Within r²SCAN, Ag<sub>8</sub>AuF<sub>6</sub> (#147) is found to have an absorption of a small sphere in water (400 to 700 nm) of 16 μm²/μm³ and an absorption of a small sphere in water (700 to 1350 nm) of 19 μm²/μm³.
Within r²SCAN, YAgAu<sub>3</sub> (#11) is found to have a calculated band gap with spin-orbit coupling of 0.00 eV.
Within r2SCAN+U+rVV10, CuMoBr<sub>6</sub> (#148) is found to have a magnetisation of 0.058 T and a spin polarisation at Fermi level of 100 %.
BaZnMnSe<sub>3</sub> (#63) was studied in r2SCAN+rVV10, where its gap slope with pressure equals -40.8 meV/GPa, its calculated gap slope with log volume equals 1.91 eV, its calculated least direct gap slope with log volume equals 1.91 eV, its log moment slope with log volume equals 0.08 and its hydrostatic bulk modulus equals 46.8 GPa.